Simulation summary

C2/c LuNbO4(010) on Fm-3m BaS(100), fit 2 / r²SCAN+rVV10 with HSE06 band edges / valence offset (film less substrate): -2.81 eV / conduction offset (film less substrate): -0.672 eV